Computed values

At the r2SCAN + a Boltzmann size-effect model level, Hf2Si (I4/mcm) ((110) top surface, current in that plane and perpendicular to [001], single crystal with fully diffuse surfaces) (remark: not checked against measurements; its bulk resistivity comes from a calculation that missed its lab check) shows a square-wire resistivity at 295 K (5 nm wide) of 90.7 μΩ cm, a square-wire resistivity at 295 K (10 nm wide) of 62.5 μΩ cm and a square-wire resistivity at 295 K (20 nm wide) of 47.9 μΩ cm. According to HSE06 (relaxed in HSE06), oxygen interstitial defect in a-Ga-Zn-O, Ga/Zn = 5/1 (at a site where it rests at charge 0 as a peroxide ion, with O bonded to Ga at 1.94 Å, Ga at 2.27 Å, and O bonded to Ga at 1.92 Å, Zn at 2.25 Å, Ga at 2.32 Å) (remark: a learned potential made the glass; not checked against measurements, and a related check on crystals missed; one site in one model) has an effective correlation energy U of 0.03 eV. At the DLPNO-CCSD(T)/CBS//B3LYP-D4 plus ωB97M-V/SMD solvation level, Si–N bond cleavage in Si(OH)₃-NHCH₃ (a cluster model of SiCN) by OH⁻ in aqueous solution (3 further explicit waters, etchant at 1 mol/L, associative path) (remark: this method missed its lab check) shows a Gibbs energy of the reactant complex relative to the separated reactants (25 °C) of -3.8 kJ/mol, a Gibbs energy of the first transition state relative to the separated reactants (Si-O forms and H transfer, 25 °C) of 45.7 kJ/mol, a Gibbs energy of the first intermediate relative to the separated reactants (adduct, 25 °C) of 21.4 kJ/mol, a Gibbs energy of the second transition state relative to the separated reactants (H transfer, 25 °C) of 28.7 kJ/mol, a Gibbs energy of the second intermediate relative to the separated reactants (adduct, 25 °C) of 3.5 kJ/mol and a Gibbs energy of the third intermediate relative to the separated reactants (adduct, 25 °C) of -14.7 kJ/mol. According to r2SCAN+rVV10, the reaction O-H* + SiMe2(nBu)(NMe2) → O-SiMe2(nBu)* + HNMe2 (SiMe2(nBu)(NMe2) = butyl(dimethylamino)dimethylsilane) on a-SiO₂ with an OH site density of 4.1 sites/nm² (1.45 nm² cell) (remark: one patch of a glass that a learned potential made; the slab has a lower form) has a lower bound on the transition state's imaginary frequency of 47 cm-1 and a zero-point correction to the transition-state energy (relative to the separated reactants) of 0.14 eV. At the DFT-PBEsol level, wurtzite-structure GaN containing 16.7 at.% calcium and 16.7 at.% hafnium relative to total cations ((0001) film at +2% biaxial strain, one quasi-random Ga32Ca8Hf8N48 cell) (remark: not checked against measurements) shows a longitudinal sound speed along c at open circuit of 5.76 km/s. At the r2SCAN+rVV10 level, wurtzite-structure AlN containing 8.33 at.% indium and 8.33 at.% lanthanum relative to total cations (stress-free, one quasi-random Al40In4La4N48 cell, single domain) (remark: not checked against measurements) shows a piezoelectric constant e33 of 1.46 C/m², a piezoelectric constant e31 of -0.58 C/m², a piezoelectric constant e15 of -0.48 C/m² and a piezoelectric constant e31,f of a clamped film of -1.06 C/m². At the r2SCAN+rVV10 level, wurtzite Al₀.₆₇Sc₀.₃₃N with titanium substituted on 12.5% of cation sites and a compensating cation-vacancy concentration of 4.17% of cation sites (stress-free, one quasi-random Al24Sc16Ti6N48 cell) shows a mean Born effective charge of Al (perpendicular to c) of 2.73 e, a mean Born effective charge of Al (along c) of 2.83 e, a mean Born effective charge of Sc (perpendicular to c) of 3.10 e, a mean Born effective charge of Sc (along c) of 3.51 e, a mean Born effective charge of Ti (perpendicular to c) of 3.72 e and a mean Born effective charge of Ti (along c) of 4.40 e. At the scalar-relativistic MP2 level, an isolated neutral Cl–Ca atom pair (lowest electronic state found, relative to the separate atoms) (remark: not checked against measurements) shows an interaction energy (1.1 Å apart) of 56.96 eV, an interaction energy (1.2 Å apart) of 39.38 eV, an interaction energy (1.3 Å apart) of 27.67 eV, an interaction energy (1.4 Å apart) of 18.53 eV, an interaction energy (1.5 Å apart) of 11.63 eV and an interaction energy (1.6 Å apart) of 6.671 eV. According to transition-state theory on rev-vdW-DF2//r2SCAN+rVV10, the reaction Al(CH3)3(g) + NH2* → NH(Al(CH3)2)* + CH4(g) (exchange with a surface group; the two bonds swap partners) at a surface Ga atom on otherwise bare GaN(101̄0) (a neighbouring N bears H, 1.32 nm² cell) (remark: not checked against measurements) has a log10 of the rate of crossing the barrier in s⁻¹ (from the gas at 1 Torr, per free site, 700 °C) of 1.4, a log10 of the rate of crossing the barrier in s⁻¹ (from the gas at 1 Torr, per free site, 900 °C) of 1.2, a log10 of the rate of crossing the barrier in s⁻¹ (from the gas at 1 Torr, per free site, 1100 °C) of 1.0, a log10 of the rate constant of crossing the barrier in s⁻¹ (from the adsorbed state, 700 °C) of 5.7, a log10 of the rate constant of crossing the barrier in s⁻¹ (from the adsorbed state, 900 °C) of 7.2 and a log10 of the rate constant of crossing the barrier in s⁻¹ (from the adsorbed state, 1100 °C) of 8.2. At the rev-vdW-DF2//r2SCAN+rVV10 level, the reaction N-H* + MoCp2H2 → N-MoH(C5H5)2* + H2 (MoCp2H2 = bis(cyclopentadienyl)dihydridomolybdenum) at a full inhibitor layer of acetylacetone (enol) (bound by Hacac + NH2* → C5H7O2* + NH3; 3.4 per nm²), less one molecule per cell, on amorphous Si₃N₄ with 4.3×10¹⁴ cm⁻² NH₂ and 4.3×10¹⁴ cm⁻² NH (1.16 nm² cell) (remark: not checked against measurements; its edge-sharing tetrahedra may be unusually reactive; one patch of a glass that a learned potential made; the slab has a lower form) shows a reaction energy (from the separated reactants to the adsorbed products) of 1.50 eV. At the harmonic transition-state theory on r2SCAN+rVV10//rev-vdW-DF2 level, H loss from adsorbed CH₂CH to give CH₂C* and H* on β-Mo₂N(001) with Mo/N termination (remark: the same calculation in rev-vdW-DF2 missed its lab check on barriers) shows a log10 of the forward rate constant in s⁻¹ (200 °C) of 12.3, a log10 of the forward rate constant in s⁻¹ (300 °C) of 12.4, a log10 of the forward rate constant in s⁻¹ (400 °C) of 12.4 and a log10 of the backward rate constant in s⁻¹ (300 °C, per site at unit coverages) of 6.9. At the B2GP-PLYP-D3(BJ)//ωB97X-D3(BJ) level, gaseous Fe(CO)3(N2) (name: tricarbonyl(dinitrogen)iron) (remark: not checked against measurements; spin-contaminated) shows a vertical ionization energy of 7.59 eV, a vertical electron affinity of 0.66 eV, an adiabatic electron affinity of 1.63 eV and an anion vertical detachment energy of 1.63 eV. According to r2SCAN+rVV10, a freestanding (010)-oriented HfO₂ thin film 6 cation layers thick, cut from the ferroelectric orthorhombic Pca2_1 phase (polar axis c, with 2 H2O taken up on each face per 26 Å² cell) (remark: not checked against measurements; sensitive to the arrangement of H; the k-mesh can miss a band edge) has an ionisation energy (mean of both faces) of 7.27 eV, an electron affinity (mean of both faces) of 2.23 eV and a computed band gap (counting any surface states) of 5.04 eV. According to LAK, hexagonal CaCu₅ (P6/mmm) (remark: not checked against measurements) has a Fermi surface area summed over both spins of 31.9 Å⁻², a mean Fermi velocity of 8.44 ×10⁵ m/s and a density of states at the Fermi level of 0.371 states/(eV atom). At the PBE0-D3(BJ)//ωB97X-D3(BJ) level, dissociative ionization of gaseous NiPr by electron impact to give CH₃CHN + CH₃⁺ + 2 e⁻ (parent molecule: isopropylnitrene) (remark: not checked against measurements) shows a thermochemical threshold energy at 0 K of 10.93 eV. According to LAK on r2SCAN geometries, 4H-SiC (P63mc) doped with gallium to 1.0×10²¹ cm⁻³ (2.08% of the carbon sites) (periodic array of neutral dopants, site beside 4 Si (hexagonal), at the undoped r2SCAN lattice, site symmetry 3m, no spin-orbit coupling) (remark: not checked against measurements; another form is close in energy, and other methods may prefer it; one dopant per cell can't show mixed charge states) has a number of free carriers per dopant in the host's bands of 0.00.